Within DFT-PBEsol, Ba$_{4}$Si$_{7}$Ge (space group C2) is found to have a formation enthalpy of -0.40 eV per atom.

ilmenite-type ZnSnO$_{3}$ was studied in DFT-PBEsol, where its formation enthalpy equals -1.44 eV per atom.

W$_{6}$C$_{5}$ (space group C2/m) was studied in PET-OMat-S (machine-learned potential), where its formation enthalpy equals 0.13 eV per atom.

A 2D form of NbSSe (space group R3m) (1 layer) was studied in vdW-DF-cx (remark: doubtful: it includes the strain energy of another functional's geometry), where its formation enthalpy equals -1.00 eV per atom.

La2C2IBr (space group Cm) was studied in PBE+D4 (remark: doubtful: it includes the strain energy of another functional's geometry), where its formation enthalpy equals -1.20 eV per atom.

Within DFT (LDA), TiCrP (space group P-62m) (remark: doubtful: it includes the strain energy of another functional's geometry) is found to have a formation enthalpy of -1.07 eV per atom.

Within DFT (LDA), Li$_{4}$Cd$_{2}$SiGeO$_{8}$ (space group Pm) is found to have a formation enthalpy of -2.26 eV per atom.

HgZnF4 (space group Cmmm) was studied in PBEsol+D3(BJ), where its formation enthalpy equals -1.94 eV per atom.